crystal; case; theory; remark; result
freestanding (011)-oriented Hf0.5Zr0.5O2 thin film 8 cation layers thick, cut from the ferroelectric orthorhombic Pca2_1 phase; polar axis c, Hf and Zr in alternate planes, with 3 × (O replaced by 2 F) on each face per 37 Å² cell; PBEsol on r2SCAN+rVV10 geometries; "not checked against measurements; includes the effect of the field from its faces' net charge; rough, as the bare film leaves this phase"; E_sub per substitution of 2 F for one O on the pristine slab, using HF and producing H2O (negative when energetically favoured) -1.502 eV
a free-standing (101) film of 8 cation layers cut from non-polar orthorhombic (Pbcn) ZrO2; indexed on a 5.0 × 5.6 × 5.2 Å cell, with 3 H2O taken up on each face per 41 Å² cell; r2SCAN+rVV10; "this method missed its lab check; the Pbcn crystal isn't quite a minimum; rough, as the bare film leaves this phase"; adsorption energy per H2O relative to the bare film (negative if favorable) -1.203 eV